Calculated properties

With HSE, we obtain for interstitial H adjacent to a N antisite on the B site in h-boron nitride (remark: some electrons of N_B–H_i(-3) may be the host's own; N_B–H_i(-3) may not be converged; the host may rearrange around N_B(-1)) an E_bind for n-type limit, E_F = E_c (positive = bound) of 2.29 eV.

With r2SCAN+rVV10 with HSE06 band edges, we obtain for a N-for-Te substitution in α-germanium telluride (space group No. 160) (in the growth that favours it most) a formation energy (charge 0, Fermi level at VBM) of 2.38 eV and a formation energy (charge -1, Fermi level at VBM) of 2.38 eV.

With HSE, we obtain for a Si-for-In substitution adjacent to an Al-for-In substitution in c-indium oxide (remark: the host may rearrange around Al_In–Si_In(+3)) a net spin moment at charge +3 of 2 μ_B.

Calculations on a Si-for-Al substitution in ordered Ga0.2Al0.8P (space group No. 44) (site 4d at 0 0.4 0, in the growth that favours it most) with r2SCAN with HSE06 band edges yield a midgap formation energy of -0.10 eV.

Calculations on a F-for-O substitution in BaSrMgSi2O7 (space group No. 4) (site 2a at 0.24 0.69 0.13) with r2SCAN with HSE06 band edges yield a number of unpaired spins in charge state +1 of 0.00, a number of unpaired spins in charge state 0 of 1 and a number of unpaired spins in charge state -1 of 0.00.

Calculations on a NiPd3(001) slab (space group No. 123) (outermost layer Pd, subsurface Ni) with r²SCAN yield a work function Φ of 4.84 eV.

With r2SCAN with HSE06 band edges, we obtain for Bi on Y's site in Y3BiO7 (space group P-1) (site 2i at 0.46 0.99 0.25) (remark: further charges may be stable) a (+2/+1) charge transition level above the VBM of 1.66 eV, a (+2/+1) charge transition level below the CBM of 1.39 eV, a (+1/0) charge transition level above the VBM of 1.76 eV and a (+1/0) charge transition level below the CBM of 1.29 eV.

Calculations on interstitial H in gallium antimonide-I with r²SCAN (remark: the host may rearrange around H_i(-1)) yield a metastable (0/-1) charge transition level above the VBM of 0.05 eV.

With r²SCAN, we obtain for a N-for-O substitution adjacent to an As-for-Ge substitution in rutile germanium dioxide (remark: As_Ge–N_O(+4) has rearranged away from the named sites; As_Ge–N_O(+4) may not be converged) a (+4/+1) charge transition level above the VBM of -0.83 eV.

Calculations on substitutional Pt adjacent to substitutional Bi in diamond cubic silicon with HSE yield an E_bind for p-type limit, E_F = E_v (positive = bound) of -0.33 eV, an E_bind for E_F = E_v + E_g/2 (positive = bound) of 0.18 eV and an E_bind for neutral defects (positive = bound) of 0.71 eV.

Calculations on BiIn2AlSe6 (space group C2/c) with r2SCAN+rVV10 yield an ionization potential of the 2D sheet of 6.05 eV, a monolayer electron affinity of 4.13 eV, a layer thickness z_max − z_min from atomic coordinates of 3.32 angstrom, a bulk interlayer spacing of 6.01 angstrom and a shortest interlayer contact of 3.19 angstrom.

With r²SCAN, we obtain for a Sc3ZrN4(010) slab (space group No. 65) (outermost layer Sc2N2, subsurface ScZrN2) a work function Φ of 2.25 eV.

Calculations on a Cd vacancy in ordered Hg0.25Cd0.75Se (space group No. 31) (site 4b at 0.25 0.67 0.0) with HSE (remark: further charges may be stable) yield a (+2/0) charge transition level above the VBM of 0.43 eV, a (+2/0) charge transition level below the CBM of 0.71 eV, a (0/-2) charge transition level above the VBM of 0.70 eV and a (0/-2) charge transition level below the CBM of 0.44 eV.

With r²SCAN, we obtain for a neutral I vacancy in CsCl-type cesium iodide (neutral charge state, unpaired electrons: 1) (remark: this method missed its lab check) a defect formation energy (DFE) w.r.t. one half of a free I2 molecule of 4.08 eV.

With HSE, we obtain for a LuWO4(010) slab (space group No. 13) (outermost layer 2 O, subsurface Lu, from the bulk band edges) an IP of 5.43 eV.

Calculations on a Ru vacancy in RuSbS (space group No. 14) with r2SCAN with HSE06 band edges (remark: further charges may be stable) yield an emission linewidth at 300 K for hole capture by the -1 charge state of 0.20 eV.